Computed values

Task: estimate the GGA-PBEsol result for Ruddlesden-Popper Ba3Hf2O7 ((001) film at -2% biaxial strain, space group Ccce, the ideal Ruddlesden-Popper cell's axes a ≤ b, single domain at 0 K and fixed strain) (remark: not checked against measurements).
Answer: mean static permittivity 28.8, static permittivity normal to the film 25.3, static permittivity along a 30.5, static permittivity along b 30.5 and static permittivity along c 25.3

Task: estimate the r²SCAN result for Be$_{i}$–Cd$_{Ga}$ in wurtzite GaN (space group P6$_{3}$mc) (charge +1, C1 but nearly Cs symmetry, local vibrational mode: the 4th highest of 7, in a phonon gap) (remark: its lab check passed, but had no case like this).
Answer: harmonic wavenumber 494 cm-1

Q: What does HSE give for a Si atom (bonded to 1 H at 1.46 Å, 2 O at 1.61 to 1.66 Å and 1 N at 1.73 Å; bonded to the added H; 1.8 Å into the amorphous SiO2 from the interface at the Si face (0001) of 4H-SiC) at an O vacancy with added 2 H (charge +2; 1.3 Å into the amorphous SiO2 from the interface at the Si face (0001) of 4H-SiC) in a stack of nitrided SiO2 on the polar faces of 4H-SiC (remark: one small model of the interface)?
A: The intrinsic-atomic-orbital (IAO) charge of Si (ground state) is 1.46 e.

Q: What does PW6B95-D3(BJ)//ωB97X-D3(BJ) give for the gas-phase abstraction Nb(CH3)3Cl2 + NH2 → Nb(CH2)(CH3)2Cl2 + NH3 (remark: the same calculation in ωB97M-V missed its lab check on transition metals' reaction enthalpies; a species has a lower, rearranged form)?
A: The reaction enthalpy at 298 K is -44.7 kJ/mol.

Q: What does rev-vdW-DF2 give for the reaction H2O* → OH* + H* on Mo(321) precovered with 2.7 CH2CHCH2 per nm² (1.11 nm² cell) (remark: this method missed its lab check on clean surfaces' barriers; any barrier to entering the layer is left out)?
A: The energy of the transition state relative to the gas-phase reactant is -0.31 eV.

Q: What does optB88-vdW on rev-vdW-DF2 geometries give for an ordered monolayer of the carboxylic acid C5H10O2 (R-COOH → RCOO* + ½ H2, R = butyl) on bare Ru(10$\bar{1}$0) substrate (4.36 molecules/nm², 1 per cell) (remark: not checked against measurements; noisy by about 0.05 eV)?
A: The work function of the uncoated surface is 5.05 eV.

Task: estimate the r²SCAN+rVV10 result for the TiN/Al$_{0.67}$Sc$_{0.33}$N/TiN stack in short circuit ((0001)-oriented wurtzite film, Ti-terminated (111) electrodes) (8 cation planes thick, ordered alloy with zigzag chains of the rarer cation, rock-salt TiN strained to fit the film, abrupt single-domain model, polarized from bottom to top, with one N vacancy in the layer of cation plane 7 from the bottom, one per 55 Å², neutral cell, planes counted from the interface that the polarization points away from) (remark: not checked against measurements; the electrode is strained by up to 5.6%).
Answer: mean cation Bader charge in cation plane 1 2.14 e, mean cation Bader charge in cation plane 2 2.23 e, mean cation Bader charge in cation plane 3 2.23 e, mean cation Bader charge in cation plane 4 2.23 e, mean cation Bader charge in cation plane 5 2.23 e and mean cation Bader charge in cation plane 6 2.21 e

Q: What does RPBE//r²SCAN+rVV10 give for the etch step *Al + *OH + HF(g) + H2O(g) → *Al-F + H2O(g) + H2O(g) (HF turning OH into H2O, with H2O as the proton's relay) on surface-hydroxylated α-Al$_{2}$O$_{3}$(0001) with 15.3 OH_br per nm² (periodic surface cell, 1.37 nm² in area) (remark: not checked against measurements; a surface atom is also pulled from its site)?
A: The reaction energy (from the separated reactants to the separated products) is 1.03 eV and the reaction energy (from the separated reactants to the adsorbed products, before desorption) is 0.43 eV.

Q: What does ωB97M-V/C-PCM//B3LYP-D4 give for the aqueous cleavage of the Si-O bond of Si(OH)3-OSi(OH)2F (a cluster model of SiO2) by water (helped by H3PO4) (3 further explicit waters, etchant at 1 mol/L, associative path) (remark: this method missed its lab check; the change with temperature is unreliable)?
A: The log10 of the Eyring rate per bond in s⁻¹ (80 °C, 1 mol/L of etchant) is 1.3 and the log10 of the Eyring rate per bond in s⁻¹ (160 °C, 1 mol/L of etchant) is 1.2.

Q: What does LC-ωPBE-D3(BJ)/SMD//B3LYP-D4 give for the water-mediated, AcOH-assisted scission of the Si–N bond in Si(NH$_{2}$)$_{3}$–N(SiH$_{3}$)$_{2}$ (silicon nitride cluster model) in aqueous solution (3 additional explicit water molecules, 1 M etchant, associative mechanism) (remark: this method missed its lab check; in ωB97M-V/SMD it lies below a neighboring minimum, so is no barrier from that side)?
A: The Gibbs energy of the second transition state relative to the separated reactants (H transfer, 25 °C) is -12.0 kJ/mol.

Q: What does PBEsol ΔSCF on r²SCAN+rVV10 geometries give for a C atom (in C2H5; bonded to 2 H and C, and to Ge of the surface) of reacted ZnEt2 (split into C2H6OZn (with OH from the slab, on O) and C2H5 (on Ge)) on Ge(100)-2×1 surface saturated with H–Ge–Ge–OH dimers, all oriented the same way within a row (coverage 0.78 × 10¹⁴ cm⁻²) (remark: its lab check passed, but had no case like this; other products may be lower)?
A: The core-level C 1s binding energy (from the vacuum level of the adsorbate-free surface, calibrated to one measured line) is 288.73 eV.

Task: estimate the r²SCAN result for a H$_{i}$ center in ordered In$_{0.25}$Al$_{0.75}$As (space group P$\bar{4}$3m) (alloy with ordered site occupancies).
Answer: distance from the H atom to its nearest neighbour, As (charge +1) 1.54 Å and distance from the H atom to its nearest neighbour, Al (charge -1) 1.83 Å

Task: estimate the PBEsol on r²SCAN geometries result for a Cu$_{Al}$ center in Al$_{3}$Nb (space group I4/mmm) (lowest of the nonequivalent sites, elemental-reference or zero-vacancy-energy bounds for the rich limits, equilibrium with other compounds disregarded) (remark: not checked against measurements).
Answer: solution energy (Nb-rich, Cu from bulk Cu) -0.01 eV and solution energy (Al-rich, Cu from bulk Cu) 0.56 eV

Task: estimate the harmonic transition-state theory on rev-vdW-DF2 result for dissociation of adsorbed CHC into C2* and H* on Al-terminated NiAl(100) (remark: this method missed its lab check on barriers).
Answer: log10 of the forward rate constant in s⁻¹ (200 °C) 1.5, log10 of the forward rate constant in s⁻¹ (300 °C) 3.5, log10 of the forward rate constant in s⁻¹ (400 °C) 5.0 and log10 of the backward rate constant in s⁻¹ (300 °C, per site at unit coverages) 4.5

Task: estimate the result of a mean-field microkinetic model on optB88-vdW//rev-vdW-DF2 (worse than guessing on published processes) for thermal ALD of ZrAl3 on Al-terminated D023-ZrAl3(110) from Zr(N(CH3)2)4, then Al(CH3)2Cl, then H2 (doses: 10 Pa for 2 s then 100 Pa for 10 s then 100 Pa for 10 s, with 5 s purges) (remark: this model missed its lab check; growth from the precursor alone may be false; the model has no sink for the precursor's carbon, so any that stays limits growth; saturation is unsure, as dense layers rebuild the surface; no growth of ZrAl3, with solid ZrN favoured; that may be false, as this functional puts deposition too far uphill).
Answer: net Al growth per cycle (100 °C) 0.00 atoms/nm² and net Zr growth per cycle (100 °C) 0.00 atoms/nm²

Q: What does r²SCAN on r²SCAN+rVV10 geometries give for an N atom (bonded to 2 C and Si; one of 3 alike) of intact adsorbed SiH(NMe2)3 on adsorbate-free Co(0001) (coverage 1.19 × 10¹⁴ cm⁻²) (remark: at best metastable, as a reacted form is lower; the hole is probably overscreened in this small cell)?
A: The Bader charge of N (with the core hole, counting its charge) is -1.35 e and the adsorbate's gain of Bader electrons with the core hole (which overstates the charge transfer) is 0.44.

Q: What does PBEsol ΔSCF on r²SCAN+rVV10 geometries give for a C atom (in CO; bonded to O, and to 2 W of the surface) of the adsorbed product of the step Co(C5H5)(CO)* → Co(C5H5)* + CO* (earlier: CoCp(CO)2 dissociates at its bond to CO) on bare W(110) (coverage 0.88 per nm²) (remark: its lab check passed, but had no case like this; the product may have lower forms)?
A: The core-level C 1s binding energy (from the Fermi level, calibrated to one measured line) is 285.14 eV.

Task: estimate the HSE result for interstitial Ga near the interface of amorphous Al2O3 on amorphous InGa3Zn2O8 (1.8 Å into the amorphous InGa3Zn2O8 from interface 1, bonded to 4 O at charge +3, bonded to 3 O + 1 Zn at charge +1) (remark: one site in one model; its depth differs with its charge).
Answer: net spin moment (charge state +3) 0.00 μB, length of the Ga atom's shortest bond, to O (charge state +3) 1.795 Å and intrinsic atomic orbital (IAO) charge of the Ga atom (charge state +3) 1.03 e

Q: What does r²SCAN on r²SCAN+rVV10 geometries give for the reaction Si-Si + HCl → Si-Cl + H-Si of one molecule with one Si-Si bond in hydrogenated a-Si containing 10 atomic percent hydrogen (represented by H$_{12}$Si$_{108}$) (single site chosen for low TS energy: bond length 2.33 Å, attacked Si bound to 4 Si, leaving Si bound to 4 Si at 89°, 111° and 134° to the reacting bond) (remark: the same calculation in r2SCAN+rVV10 missed its lab check on reaction energies; a learned potential made the glass; some cells of the glass have a lower form)?
A: The reaction energy (from the free gas and the empty glass, negative if favourable) is 0.05 eV.

Task: estimate the rev-vdW-DF2 result for CCCHC(CF)O adsorbed on Al/Cu-terminated θ-CuAl2(101).
Answer: net Bader charge on the adsorbate -3.02 e, work function change on adsorption (one adsorbate per 1.41 nm²) 0.00 eV and highest harmonic wavenumber of the adsorbate 3106 cm-1

Task: estimate the G₀W₀@r²SCAN + r²SCAN relaxation energies result for interstitial N in GaAl3P4 (space group P-43m) (an ordered alloy) (remark: a lower state may be missing; a charge may not be stable; not converged with the cell's size; not checked against measurements).
Answer: transition level above valence band (+2/+1) 0.00 eV

Task: estimate the RPBE on r²SCAN geometries result for one impact of a neutral 25 eV Ar atom on bare Si(111), with adatoms and rest atoms (2×2) (incident along the normal, on a line that passes 1.28 Å from Si 1.3 Å below the top and 1.35 Å from Si 1.8 Å below the top, slab at 0 K) (remark: not checked against measurements; not converged with the k-mesh; one trajectory, not a mean).
Answer: lasting energy change (of the relaxed slab and whatever left it, at rest, over the untouched slab and the free projectile) 4.44 eV

Q: What does ωB97X-D3(BJ) give for the ligand swap between (cod)Ru(CH$_{2}$CHCH$_{2}$)$_{2}$ and SiH$_{2}$Cl$_{2}$ in the gas phase, forming (cod)Ru(CH$_{2}$CHCH$_{2}$)Cl + SiH$_{2}$ClCH$_{2}$CHCH$_{2}$ (cod: 1,5-cyclooctadiene)?
A: The reaction entropy at 298 K and 1 bar is 59.0 J/(mol K) and the zero-point contribution to the reaction enthalpy is -7.0 kJ/mol.

Task: estimate the r²SCAN on HSE06 geometries result for Mg on Si's site next to interstitial Na in alpha-quartz SiO2 (space group P3221) (charge 0, spin 1/2, about C1 symmetry, nucleus: O with 2 Si at 1.62 Å, 2.6 Å from the atom with the most spin).
Answer: quadrupole coupling eQVzz/h of ¹⁷O -4.92 MHz and net spin on the atom (in its Voronoi cell) 0.042 electrons

Q: What does GGA-PBEsol give for the band of the bend of CH bonded to two C (the 5th highest in wavenumber of 8 such; 2 modes per cell) at the reacting site after the step aniline → NHPh* + H* (aniline dissociates at a bond to H) on adsorbate-free Cu(111) (computational cell 0.9 nm² in area) (remark: not checked against measurements; the product may have lower forms)?
A: The infrared intensity (per cell, field normal to the surface) is 0.1 km/mol.

Task: estimate the PBEsol on HSE06 geometries result for a Ti$_{Mg}$ center in rock-salt MgO (charge +1, spin 1/2, about D4h symmetry).
Answer: net spin on all the Mg atoms 0.02 electrons, net spin on all the O atoms 0.12 electrons and net spin on all the Ti atoms 0.85 electrons

Q: What does r²SCAN+rVV10 with HSE06 band edges give for As on S's site in Ge4SeS3 (space group P-1) (an ordered alloy, on the 2i site with 3 Ge neighbours at a mean 2.44 Å, in the growth that favours it most, with chemical potentials relative to the elements of -0.16 eV for As and -0.6 eV for S) (remark: not checked against measurements)?
A: The formation energy with Fermi level at valence band top (charge +1) is 1.16 eV, the formation energy with Fermi level at valence band top (charge 0) is 1.28 eV, the formation energy with Fermi level at valence band top (charge -1) is 1.38 eV and the formation energy with Fermi level in mid gap is 0.57 eV.

Q: What does r²SCAN-D4//ωB97X-D3(BJ) give for the gas-phase proton-transfer reaction ReF$_{6}$ + CH$_{3}$OH → Re(CH$_{3}$O)F$_{5}$ + HF (remark: the same calculation in ωB97M-V missed its lab check on transition metals' reaction enthalpies; strong spin-orbit coupling is left out)?
A: The reaction enthalpy at 298 K is -41.8 kJ/mol.

Q: What does r²SCAN give for vacancy-compensated Y-doped Pca2₁ HfO$_{2}$, Y on 6.25% of cation sites and vacancies on 1.56% of O sites (film orientation (111), biaxial strain +2%, one Hf$_{30}$Y$_{2}$O$_{63}$ SQS, switching path: uniform, polar ↔ spacer layer swap) (remark: not checked against measurements; another path to the same state is lower)?
A: The switching barrier is 48.4 meV per formula unit.

Q: What does r²SCAN with HSE06 band edges give for Pb on C's site in Si2CN4 (space group Aea2) (remark: such peaks were too low in GaN)?
A: The emission peak if radiative (electron capture at charge 0) is 1.45 eV.

Task: estimate the HISS result for a v$_{W}$ center in 2H-Se$_{2}$W (spin magnetic moments of 2 and 3 μB in charge states 0 and -1, respectively, metastable in charge state 0) (remark: the spin is unsure).
Answer: mass-weighted displacement ΔQ between the charge states (0/-1) 4.20 amu^½ Å and largest displacement of an atom between the charge states (0/-1) 0.16 Å

Q: What does r²SCAN give for an Ir$_{Ga}$ center in monoclinic Ga$_{2}$O$_{3}$ (Ga sublattice position coordinated by 6 O atoms, mean separation 2.00 Å, total spin magnetization 2 μB (charge state +2), 1 μB (charge state +1)) (remark: such barriers missed their lab check, and real ones can be far lower)?
A: The classical capture barrier from the configuration-coordinate curves (electron capture at charge +2) is 1.14 eV and the Marcus capture barrier (electron capture at charge +2) is 1.26 eV.